Task: estimate the r2SCAN result for an O atom (bonded to 2 Ga and 1 Zn; 3.85 Å from the defect) at an O vacancy with one H 4.3 Å away (charge -1; as H on metal; the missing O was bonded to 2 In and 2 Zn; the metals nearest to the vacant site are In at 1.7 Å, Zn at 1.9 Å, Zn at 2.0 Å, Zn at 2.6 Å and Zn at 3.3 Å) in amorphous In-Ga-Zn oxide (In:Ga:Zn = 1:1:2) (remark: not checked against measurements; a learned potential made the glass; it may ionize in a larger cell; metals trap two of the electrons, and in HSE06 such forms are almost never as stable as charge +1; includes a lasting rearrangement of the glass; without the cell's charged background, about 0.2 eV higher per unit of positive charge; with the core hole its sign may differ).
Answer: initial-state O 1s binding-energy shift (relative to its element's mean in the defect-free film) -0.28 eV and initial-state O 1s binding-energy shift (relative to the same atom without the defect) -0.04 eV

Task: estimate the HSE06 result for an O atom (bonded to 1 Ga at 1.97 Å and 2 Hf at 2.09 to 2.16 Å; 2.5 Å from the defect's centre; 0.6 Å into the amorphous HfO2 from the interface) at an O vacancy (charge 0; 0.5 Å into the amorphous In3GaZn2O8 from the interface) in a stack of amorphous HfO₂ film on amorphous In₃GaZn₂O₈ (remark: one small model of the interface).
Answer: intrinsic-atomic-orbital (IAO) charge of O (ground state) -0.80 e

Task: estimate the r²SCAN-D4//ωB97X-D3(BJ) result for the gas-phase ligand exchange Ru(C2H5)Cp(CO)2 + TiCl4 → RuCpCl(CO)2 + Ti(C2H5)Cl3 (remark: not checked against measurements).
Answer: activation enthalpy at 298 K (from separated reactants, singlet path) 140.0 kJ/mol

Task: estimate the RPBE on r²SCAN geometries result for vacancy-mediated Ge diffusion in hexagonal tungsten carbide (WC) (P6̄m2) (at a C lattice site with a paired C vacancy, rich limits bounded by the pure elements or by spontaneously forming vacancies, no competing compounds included) (remark: the same calculation in r2SCAN missed its lab check; diffusion in real samples may be far faster).
Answer: activation energy of diffusion with equilibrium vacancies (W-rich) 5.28 eV and activation energy of diffusion with equilibrium vacancies (C-rich) 5.68 eV

Q: What does LC-ωPBE-D3(BJ)/SMD//B3LYP-D4 give for Si-Si bond cleavage in SiH₂(SiH₃)-SiH₃ (a cluster model of silicon) by OH⁻ in aqueous solution (extra explicit waters: 2, etchant: 1 M, mechanism: associative) (remark: this method missed its lab check; the change with temperature is unreliable)?
A: The log10 of the Eyring rate per bond in s⁻¹ (80 °C, 1 mol/L of etchant) is 3.6.

Task: estimate the transition-state theory with Eckart tunneling on ωB97M-V//ωB97X-D3(BJ) result for the gas-phase activation of GeH₄ by Rh(Me-amd)(CO)₂ to give the oxidative addition product RhH(Me-amd)(GeH₃)(CO)₂ (Me-amd: N,N'-dimethylacetamidinate) (remark: this method missed its lab check on rates; may be far slower at low pressure).
Answer: log10 of the reaction probability per collision (100 °C, high-pressure limit) -10.1, log10 of the reaction probability per collision (200 °C, high-pressure limit) -8.9, log10 of the reaction probability per collision (300 °C, high-pressure limit) -8.1 and log10 of the reaction probability per collision (400 °C, high-pressure limit) -7.5

Q: What does rev-vdW-DF2 give for W_6/TiO₂(110) (rutile, clean surface) (unreacted with the surface) (remark: the same calculation in r2SCAN+rVV10 missed its lab check; depends on the slab's thickness; the flat form isn't level)?
A: The energy of the heaped or upright form less the flat-lying form is -2.28 eV.

Task: estimate the PBEsol ΔSCF on r²SCAN+rVV10 geometries result for a C atom (in C2H5N; bonded to 3 H and N) of the adsorbed product of the step NMe2* → MeN=CH2* + H* (earlier: NMe2 is adsorbed alone) on Cu(111) (clean surface) (coverage 1.14 × 10¹⁴ cm⁻²) (remark: not checked against measurements; the product may have lower forms).
Answer: core-level C 1s binding-energy shift (relative to C bonded to 3 H and N in gaseous HNMe2, after adding the adsorbate-free surface's work function) -0.63 eV